Calculated properties

DFT (PBEsol) run on Bi4S3Te3, sheet, +1.6% biaxial strain in its plane finished: energy relative to the unstrained structure = 3.242 meV per atom, average in-plane stress σ_2D (+ tensile, − compressive) = 1.218 N/m
MACE-MPA-0+D3(BJ) (machine-learned potential) run on monoclinic Ta₂ScLuSe₈ (Cm), +1.5% biaxial strain in the (010) plane finished: energy relative to the unstrained structure = 1.823 meV per atom, ⟨σ_∥⟩ (tension positive) = 0.766 GPa